Simulation summary

According to PET-OMat-S (machine-learned potential), ordered Ga₀.₅Al₀.₅N (Pmn2₁) (ε_biax = -4.5% in the (001) plane, all other strains zero) has an elastic strain energy of 73.07 meV/atom and a mean in-plane stress (negative in compression) of -25.58 GPa. At the MACE-MPA-0 (machine-learned potential) level, ordered Sn₀.₅Ge₀.₅O₂ (Pmmm) (+3% [100] uniaxial strain) shows an elastic strain energy of 8.513 meV/atom and a uniaxial stress σ (positive in tension) of 8.007 GPa. According to DFT-PBEsol, Pb₂MgSnSe₄ (P2/m) (uniaxial [010] strain of +2.25%, laterally clamped) has an elastic strain energy of 3.619 meV/atom and a uniaxial stress σ (positive in tension) of 1.946 GPa. According to DFT-r2SCAN, In₂Al₄P₃As₃ (P3m1) (+2% biaxial strain parallel to (0001)) has an elastic strain energy of 9.209 meV/atom and a mean in-plane stress (negative in compression) of 3.060 GPa. According to DFT-PBEsol, ordered AlP₀.₇₅Sb₀.₂₅ (Amm2) (+2% [100] uniaxial strain) has an elastic strain energy of 2.917 meV/atom and a uniaxial stress σ (positive in tension) of 2.080 GPa. At the optB88-vdW level, LaYCu2S4 (P-3m1) (+1.5% biaxial strain in the (11-20) plane) shows an elastic strain energy of 4.355 meV/atom and a mean in-plane stress (negative in compression) of 1.657 GPa. According to PET-OMAD-S (machine-learned potential), KInCl3 (R3) (-1% biaxial strain in the (0001) plane) has an elastic strain energy of 0.423 meV/atom and a mean in-plane stress (negative in compression) of -0.192 GPa. According to DFT-PBEsol, BN (F4̄3m) (shear strain of +2.25% between the [110] and [001] directions) has an elastic strain energy of 4.228 meV/atom and a tangential stress of 10.26 GPa. At the SG4 level, RbTaF6 (Fm-3m) (+2% uniaxial strain along [001], other dimensions held) shows an elastic strain energy of 0.220 meV/atom and a uniaxial stress σ (positive in tension) of 0.488 GPa. According to DFT-HSE06, Hf3Fe2Ni (P4/mmm) (+3% uniaxial strain along [100], other dimensions held) (remark: doubtful) has an elastic strain energy of 11.86 meV/atom. At the PET-OMAD-S (machine-learned potential) level, ordered Ga₀.₆Al₀.₄P₀.₄Sb₀.₆ (R3m) (+0.5% biaxial strain parallel to (0001)) shows an elastic strain energy of 0.489 meV/atom and a mean in-plane stress (negative in compression) of 0.632 GPa. According to PET-MAD-S 1.6 (machine-learned potential), ordered CdS₀.₂Se₀.₆Te₀.₂ (R3m) (-1.2% [112̄0] uniaxial strain) has an elastic strain energy of 0.587 meV/atom and a uniaxial stress σ (positive in tension) of -0.531 GPa. At the DFT-PBEsol level, InAl2N3 (I-4m2) (+0.5% biaxial strain in the (001) plane) shows an elastic strain energy of 0.334 meV/atom and a mean in-plane stress (negative in compression) of 1.018 GPa. According to optB88-vdW, Pd₂In₃ (P3̄m1) (+2.4% [0001] uniaxial strain) (remark: doubtful) has an elastic strain energy of 3.633 meV/atom. At the PET-OMat-S (machine-learned potential) level, Ni₂Ge (P6₃/mmc) (-2% biaxial strain parallel to (0001)) shows an elastic strain energy of 12.12 meV/atom and a mean in-plane stress (negative in compression) of -8.417 GPa. At the MACE-MPA-0+D3(BJ) (machine-learned potential) level, 2H-WSe₂ (+0.5% [112̄0] uniaxial strain) shows an elastic strain energy of 0.294 meV/atom and a uniaxial stress σ (positive in tension) of 0.906 GPa.